Crystal	System	Theory	Remark	Result
loss of one H atom from adsorbed CHC to the Ru(0001) surface, leaving C2* and H*, at a CO precoverage of 7.9 per nm²	periodic surface cell of 1.02 square nanometres	rev-vdW-DF2	this method missed its lab check on clean surfaces' barriers	activation barrier from the adsorbed reactant 1.66 eV; reverse activation barrier from the separately adsorbed products 0.94 eV; energy of the transition state less that on the clean surface, both relative to the gas 0.64 eV
loss of one H atom from adsorbed CH<sub>3</sub>CHCH<sub>2</sub> to the Co/Si-terminated CoSi<sub>2</sub>(110) surface, leaving CH<sub>2</sub>CHCH<sub>2</sub>* and H*	-	rev-vdW-DF2	this method missed its lab check	activation barrier from the adsorbed reactant 0.85 eV; energy of the transition state relative to the gas-phase reactant -0.51 eV
reaction PhEt* → cyclo[C(CHCH3)CHCHCHCHCH]* + H* on Mo(111)	PhEt: ethylbenzene	r2SCAN+rVV10//rev-vdW-DF2	the same calculation in rev-vdW-DF2 missed its lab check	activation barrier from the adsorbed reactant 0.27 eV; energy of the transition state relative to the gas-phase reactant -2.14 eV
the reaction CN* → C* + N* on Al/Sc-terminated Al3Sc(111)	-	RPBE//rev-vdW-DF2	the surface itself rearranges	activation barrier from the adsorbed reactant 0.88 eV